DFT results

| Compound | Symmetry | System | experiment | Functional | Remark | Result |
|---|---|---|---|---|---|---|
| S3O4 | Pmmm | - | - | PBE+D3(BJ) | - | unit cell dimension a 5.564 Å; lattice constant b 5.819 Å; c 7.103 Å; mass density 2.313 g cm⁻³; average nearest-neighbor distance 1.646 Å |
| Bi3SbSe3Te3 | R3m | - | - | HSE03 | - | calculated minimum direct energy gap 0.386 eV |
| Sr2CaTi3O9 | Cmmm | - | - | SevenNet-0 (machine-learned potential) | - | formation energy from the elements -3.2 eV/atom |
| ZnNd2O4 | I4/mmm | - | - | GGA-PBEsol | - | calculated energy band gap 0.0 eV |
| clausthalite (PbSe) | - | - | smallest direct gap = 0.29 eV (rocksalt, 300 K, direct) | GW (G₀W₀@PBE) | - | calculated minimum direct energy gap 0.604 eV |
| SbAlPAs | Pmm2 | - | - | GGA-PBE | - | formation energy from the elements 0.0 eV/atom |
| stannite SnHgCu2S4 | - | - | - | GGA-PBE | - | volume 22 Å^3/atom |
| Al6CuAg | P4/mmm | - | - | EAM (force field) | without LO-TO splitting | highest-frequency Γ mode without LO–TO splitting 286 cm^-1 |
| Al8YCs | C2/m | - | - | PET-OMAD-S (machine-learned potential) | - | bulk modulus 54 GPa |
| WMoO6 | P4cc | -0.5% biaxial strain in the (100) plane | - | CHGNet 0.3.0 (machine-learned potential) | doubtful | energy relative to the unstrained structure 0.465 meV per atom; average of the two in-plane principal stresses (tension taken as positive) -1.052 GPa |
| As2Se3 | - | free-standing 2D crystal | - | GGA-PBEsol | - | E_vac − E_VBM 5.2 eV |
| ZnCu2Ni | P4/mmm | - | - | DFT-LDA | - | average DOS within approximately ±0.2 eV of the Fermi level 0.262 states/eV per atom; mean Fermi velocity ⟨v_F⟩ 6.661 10⁵ m/s |